Al2 Cu1 (space group I4/mcm, #140), manganese at the aluminum position by RPBE => local magnetic moment of the Mn defect atom along the cell's 3.57 μB